crystal  space group  theory  result
AgCuS  Cmcm  MACE-MPA-0+D3(BJ) (machine-learned potential)  formation energy per atom -0.11 eV atom⁻¹
TaVSe5  C2/m, #12  PET-MAD-S 1.6 (machine-learned potential)  lowest zone-center optical phonon frequency (negative if imaginary) -37.48 cm^-1